First-principles data

| Formula | Symmetry | System | Functional | Remark | Maximum zone-center phonon frequency (no LO-TO splitting) [1/cm] |
|---|---|---|---|---|---|
| tetragonal Al<sub>2</sub>PSb | P-4m2, #115 | uniaxial strain ε = +1.2% along [100] | DFT-PBE | without LO-TO splitting | 373 |
| Se<sub>4</sub>SnZr | - | freestanding sheet, ε<sub>biax</sub> = +2.4% in plane | DFT-PBEsol | without LO-TO splitting | 232 |
| rhombohedral CGeSiZr | R3m, #160 | - | PET-OMAD-S (machine-learned potential) | without LO-TO splitting | 674 |
| cubic CdO<sub>6</sub>OsSr<sub>2</sub> | Fm-3m, #225 | - | MACE-MPA-0 (machine-learned potential) | without LO-TO splitting | 799 |